Calculated properties

| compound | symmetry | system | theory | remark | result | observed |
|---|---|---|---|---|---|---|
| AgP2BiSe6 | #148 | two-dimensional (2D) nanosheet, N = 2 layers | DFT (LDA) | - | ionization energy 5.67 eV | - |
| Ge2Sc2Se5 | P-3m1 | sheet, 1 layer | DFT (LDA) | - | cleavage energy 0.18 J/m2 | - |
| Nb2AlC MAX phase | P63/mmc | - | DFT-r2SCAN | - | density of states within about 0.2 eV of the Fermi level 0.370 states/eV per atom | - |
| Cd2In2AlGaO8 | #12 | - | SevenNet-0 (machine-learned potential) | - | shear modulus (Hill average) 47.29 GPa; Young's modulus (Hill average) 127.6 GPa; highest zone-centre vibration of the computed cell 615.1 cm⁻¹; energy of mixing from CdInGaO4 and CdInAlO4 in the Imma structure 0.289 meV/atom | - |
| Ba4SiGe3O12 | #1 | - | rigid-ion Morse (force field) | - | bulk modulus 35 GPa | - |
| rhombohedral LaOF | #166 | neutral F monovacancy, 24-atom supercell | DFT-r2SCAN | - | net spin moment of the cell 1 μB; largest spin moment on one atom 0.045 μB | - |
| InTe | #194 | two-dimensional (2D) nanosheet, N = 2 layers | DFT (LDA) | - | ionization energy 5.19 eV | - |
| InGa6As2Sb5 | #160 | neutral interstitial As, 42-atom supercell | DFT-PBEsol | - | density of states within about 0.4 eV of the Fermi level 0.129 states/eV per atom | - |
| famatinite Cu3SbS4 | I-42m | Si substituting for Sb, 1 in 4 | DFT-PBEsol | - | lattice constant a 5.293 Å; lattice constant c 10.59 Å; mean distance from the doped site to its 4 nearest neighbours 2.180 Å; change in volume per atom -2.761 % | - |
| VWSi4 | #65 | (010) slab, slab thickness = 11.7 Å | DFT-PBEsol | - | density of states within about 0.2 eV of the Fermi level 0.594 states/eV per atom | - |
| CaAgAs | P-62m | - | SevenNet-0 (machine-learned potential) | - | shear modulus (Hill average) 21.10 GPa; Young's modulus (Hill average) 55.99 GPa; elastic constant C11 76.97 GPa; elastic constant C12 38.20 GPa; elastic constant C13 41.00 GPa; elastic constant C33 92.22 GPa | - |
| YAlGe | #63 | (100) slab, slab thickness = 8.1 Å | DFT (LDA) | doubtful: it includes the strain energy of another functional's geometry | surface energy 1.38 J/m2 | - |
| BaSrHf2O6 | #121 | (100) slab, slab thickness = 5.8 Å | DFT-PBE | - | ionization energy 4.90 eV | - |
| Cd4S2SeTe | #156 | substitutional Au on the Cd site (next to 1 S and 3 Se), 1 in every 16 substituted | DFT-PBE | doubtful: it includes the strain energy of another functional's geometry | substitution energy 1.94 eV | - |
| FeCl3 | - | two-dimensional (2D) nanosheet | DFT-PBEsol | not the ground state | electron affinity 6.77 eV | - |
| Sc2In3AlN6 | #6 | - | DFT-r2SCAN | - | lattice constant a 5.520 Å; lattice constant b 3.208 Å; lattice constant c 7.846 Å | - |
| TiWAgCu2 | #107 | - | DFT-r2SCAN | - | formation energy 0.25 eV/atom | - |
| BiSbS3 | #11 | two-dimensional (2D) nanosheet, N = 3 layers | r²SCAN+D3(BJ)-ATM | - | calculated band gap 0.91 eV | - |
| B3 AlAs | - | (110) slab, slab thickness = 14.2 Å | HSE06@PBE | - | calculated smallest direct gap 2.117 eV | bulk AlAs (F-43m): smallest direct gap = 3.13 eV (Gamma-Gamma) |
| NbSe2 | P63/mmc | sheet, 3 layers | DFT-PBEsol | - | density of states within about 0.2 eV of the Fermi level 0.890 states/eV per atom | - |
| CoRh2CuAl8 | #65 | - | WC | - | density of states within about 0.4 eV of the Fermi level 0.413 states/eV per atom | - |
| SnSi2Ge3 | P3m1 | - | SevenNet-l3i5 (machine-learned potential) | - | bulk modulus 66 GPa | - |
| Hf2Zr3N5 | C2/m | neutral Zr vacancy (site 1 of 2), 30-atom cell, from the pure elements | DFT-PBEsol | - | formation energy 2.87 eV | - |
| MgZnRh4O8 | #216 | neutral O monovacancy (next to 3 Rh and 1 Zn), 28-atom supercell | DFT-PBE | - | mean outward shift of the defect site's first shell of neighbours -0.178 Å; largest shift of a host atom 0.406 Å | - |